First-principles data

* orthorhombic Sn2CdS3 (space group Imm2), neutral Cd vacancy defect (Vac(Cd)), vs. pure elements, 30 atoms/cell: MACE-MPA-0 (machine-learned potential) (remark: doubtful: it includes the strain energy of another functional's geometry) defect formation energy 1.20 eV
* orthorhombic stannous oxide (SnO) (space group Pca2_1): HISS calculated smallest direct gap 3.082 eV, hole mass (harmonic mean over directions) 0.730 m_e; vs experiment: SnO (P4/nmm): smallest direct gap = 2.27 eV